the activated complex of the insertion MoO₂Cl₂(g) + GeH₂(g) → MoO₂(GeH₂Cl)Cl(g) (2-step reaction in the singlet state, step 2) was studied in ωB97X-D3(BJ), where its scissile Mo–Cl bond distance equals 3.04 Å, its bond order (Mayer) of the Mo–Cl bond broken on going from reactants to products equals 0.21, its Mo–Ge separation for the bond created by the reaction equals 2.54 Å, its Mo-Ge Mayer bond order (bond formed by the reaction) equals 0.90, its Ge–Cl separation for the bond created by the reaction equals 2.20 Å and its Ge-Cl Mayer bond order (bond formed by the reaction) equals 0.89.
the gas-phase ligand exchange Mo((CH3)3CN)2Cl2 + BH3 → MoH((CH3)3CN)2Cl + BH2Cl was studied in ωB97X-D3(BJ), where its Mo–Cl bond distance (reacting bond, first reactant) equals 2.29 Å, its MBO of the reacting Mo–Cl bond in reactant 1 equals 0.93, its Mo Hirshfeld charge (first reactant) equals 0.70 e, its B–H bond length (reacting bond, second reactant) equals 1.20 Å, its second-reactant Mayer bond order for the B–H bond that undergoes reaction equals 0.98 and its q_Hirshfeld(B) in reactant 2 equals 0.18 e.
the pre-reaction complex of the gas-phase ligand exchange MoCl₅ + Al(C₂H₅)₃ → Mo(C₂H₅)Cl₄ + Al(C₂H₅)₂Cl (spin-1/2 state) was studied in ωB97X-D3(BJ), where its scissile Mo–Cl bond distance equals 2.35 Å, its bond order (Mayer) of the Mo–Cl bond broken on going from reactants to products equals 0.91, its scissile Al–C bond distance equals 1.97 Å, its bond order (Mayer) of the Al–C bond broken on going from reactants to products equals 1.02, its Mo–C separation for the bond created by the reaction equals 4.26 Å and its Mo-C Mayer bond order (bond formed by the reaction) equals 0.00.
the prereaction complex for gas-phase formation of Mo(OH)₃Cl₂ and HCl from Mo(OH)₂Cl₃ and H₂O by protonolysis (spin-1/2 state) was studied in ωB97X-D3(BJ), where its scissile Mo–Cl bond distance equals 2.46 Å, its bond order (Mayer) of the Mo–Cl bond broken on going from reactants to products equals 0.83, its scissile H–O bond distance equals 0.97 Å, its bond order (Mayer) of the H–O bond broken on going from reactants to products equals 0.94, its Mo–O separation for the bond created by the reaction equals 2.29 Å and its Mo-O Mayer bond order (bond formed by the reaction) equals 0.35.